Calculated properties

formula & symmetry & case & method & remark & E_form [eV] \\
\hline
Ag₅Pt₄ & #139 & neutral Pt vacancy (V_{Pt}), 27-atom cell, Ag-rich growth conditions & r2SCAN-L & doubtful: it includes the strain energy of another functional's geometry & 0.7 \\
Al₄PtIr₃ & #123 & neutral Pt vacancy (V_{Pt}), 32-atom cell, chemical potentials of the pure elements & optB88-vdW & doubtful: it includes the strain energy of another functional's geometry & 1.4 \\
SbVO4 & I41md & neutral V vacancy, 24-atom cell, from the pure elements & DFT-HSE06 & doubtful: it includes the strain energy of another functional's geometry & 8.7 \\
Ga₃Zr₁₀Sb₃ & #189 & neutral Ga vacancy (V_{Ga}), 32-atom cell, chemical potentials of the pure elements & BLYP & doubtful: it includes the strain energy of another functional's geometry & 2.8 \\
Al₂In₄P₅Sb & #1 & neutral Al-on-In antisite defect (Al_{In}) (site 4 of 4), 48-atom cell, chemical potentials of the pure elements & DFT-HSE06 & doubtful: it includes the strain energy of another functional's geometry & -0.7 \\
Hf₃S₂Se₂Te₂ & #5 & neutral Te-on-S antisite defect (Te_{S}), 27-atom cell, chemical potentials of the pure elements & HSE06+D3(BJ) & doubtful: it includes the strain energy of another functional's geometry & 1.3 \\
CoMo₆Ti & #12 & neutral Mo vacancy (V_{Mo}) (next to 2 Co, 10 Mo and 2 Ti), 24-atom cell, chemical potentials of the pure elements & SevenNet-l3i5 (machine-learned potential) & - & 2.4 \\
SnNb₃S₆ & #182 & neutral S-on-Sn antisite defect (S_{Sn}), 40-atom cell, chemical potentials of the pure elements & DFT-HSE06 & doubtful: it includes the strain energy of another functional's geometry & 2.6 \\
Ti5Ga3 & C2/c & neutral Ti vacancy (6-fold site), 32-atom cell, Ga-rich & DFT-r2SCAN & - & 1.3 \\
NbBa₂N₃ & #15 & neutral N vacancy (V_{N}) (site 4 of 4), 24-atom cell, chemical potentials of the pure elements & r2SCAN+D3(BJ)-ATM & doubtful: it includes the strain energy of another functional's geometry & 3.7 \\
GaInAs₂ & #146 & neutral As vacancy (V_{As}) (site 1 of 4), 32-atom cell, chemical potentials of the pure elements & PBEsol+D3(BJ) & doubtful: it includes the strain energy of another functional's geometry & 2.8 \\
MoW₄Nb & #156 & neutral W vacancy (V_{W}) (next to 8 W), 36-atom cell, chemical potentials of the pure elements & DFT-PBEsol & - & 4.3 \\
Sn₂Ag & #139 & neutral Sn-on-Ag antisite defect (Sn_{Ag}), 27-atom cell, Ag-rich growth conditions & r2SCAN+SOC & - & 0.2 \\
GaAl6PAs6 & R3m & neutral Al vacancy (site 3 of 6), 42-atom cell, from the pure elements & OFR2 & doubtful: it includes the strain energy of another functional's geometry & 4.3 \\
MoV₈Hf₃ & #8 & neutral vanadium vacancy (Vac_{V}) (site 2 of 4), 36-atom cell, chemical potentials of the pure elements & PET-MAD-S 1.6 (machine-learned potential) & - & 2.3 \\
Mo₂W₃GeSi₉ & #42 & neutral Ge-on-W antisite defect (Ge_{W}) (next to 3 Ge and 7 Si), 45-atom cell, chemical potentials of the pure elements & PET-OMat-S (machine-learned potential) & - & 4.4 \\
Heusler GaCo₂Hf & - & neutral Ga vacancy (V_{Ga}), 32-atom cell, chemical potentials of the pure elements & DFT-HSE06 & doubtful: it includes the strain energy of another functional's geometry & 4.4 \\
CdZn3S3Se & P3m1 & neutral Zn-on-Cd antisite (next to 4 S), 48-atom cell, from the pure elements & MACE-MPA-0 (machine-learned potential) & - & -0.5 \\
NiAuSb & #216 & neutral Au vacancy (V_{Au}), 24-atom cell, chemical potentials of the pure elements & SCAN+rVV10 & doubtful: it includes the strain energy of another functional's geometry & 0.9 \\
Al₃Ga₂PtSc₃ & #189 & neutral native Al interstitial (Alᵢ), 27-atom cell, chemical potentials of the pure elements & DFT-r2SCAN & - & 4.0 \\
SnAg₁₄Ge & #38 & neutral interstitial O (Oᵢ), 32-atom cell, chemical potentials of the pure elements & DFT-HSE06 & doubtful: it includes the strain energy of another functional's geometry & -0.1 \\
MoCs₂Br₆ & #225 & neutral Br vacancy (V_{Br}), 36-atom cell, chemical potentials of the pure elements & r2SCAN+D3(BJ)-ATM & doubtful: it includes the strain energy of another functional's geometry & 1.4 \\
Mo2SSe2Te & - & neutral Se vacancy (site 1 of 2) in a sheet, 36-atom cell, from the pure elements & DFT-HSE06 & doubtful: it includes the strain energy of another functional's geometry & 3.1 \\
AuPt₅Mg₆ & #10 & neutral Pt vacancy (V_{Pt}) (next to 8 Mg and 4 Pt), 24-atom cell, chemical potentials of the pure elements & DFT-r2SCAN & - & 2.2 \\
Ag6Cu5Al & Amm2 & neutral O interstitial, 36-atom cell, from the pure elements & DFT-PBEsol & doubtful & -2.2 \\
Al₂Co₂RhIrTi₂ & #115 & neutral Al-on-Co antisite defect (Al_{Co}) (site 1 of 2), 32-atom cell, chemical potentials of the pure elements & DFT-PBEsol & - & 0.9 \\
RbSO2H & C2/m & neutral Rb vacancy (10-fold site), 40-atom cell, from the pure elements & r2SCAN+rVV10 & doubtful: the cell isn't fully relaxed & 5.2 \\
Cs₄Sb₂O₅ & #8 & neutral Cs vacancy (V_{Cs}) (site 4 of 4), 44-atom cell, chemical potentials of the pure elements & MACE-MPA-0 (machine-learned potential) & - & 2.0 \\
PtSe₂Br₂ & - & neutral Br vacancy (V_{Br}) in a sheet, 20-atom cell, chemical potentials of the pure elements & r2SCAN+rVV10 & doubtful: it includes the strain energy of another functional's geometry & 1.6 \\
Rh₂BaB₂ & #139 & neutral Ba vacancy (V_{Ba}), 25-atom cell, chemical potentials of the pure elements & DFT-r2SCAN & - & 2.8 \\
ZnMgSrGe₂ & #119 & neutral Ge-on-Zn antisite defect (Ge_{Zn}), 25-atom cell, chemical potentials of the pure elements & DFT-r2SCAN & - & 1.0 \\
AuInBaGe₂ & #107 & neutral Au vacancy (V_{Au}), 25-atom cell, chemical potentials of the pure elements & DFT-PBEsol & - & 1.7 \\